Within r2SCAN+D3(BJ), a neutral S vacancy (site 1 of 7) in Zr₃HfS₇Se (space group P3m1) (36-atom cell) (remark: doubtful: the moment doesn't fit the electron count, so bands are partly filled on this k-mesh) is found to have a net spin magnetisation per cell of 1.855 μB and a largest local spin magnetic moment μ_spin of 0.381 μB. Zn₄Hg₂S₂TeSe₃ (space group Cm) was studied in PBEsol, where its density equals 6.236 g/cm^3, its average nearest-neighbor distance equals 2.434 Å, its a equals 21.38 Å, its lattice constant b equals 4.080 Å, its cell length c equals 7.053 Å and its β (conventional cell) equals 109.2 deg.